First-principles data

Q: What does MACE-MPA-0 (machine-learned potential) give for tetragonal strontium tin bismuth phosphide (Sr$_{2}$SnBiP$_{2}$) in P4mm, #99?
A: The heat of formation is -0.7 eV/atom.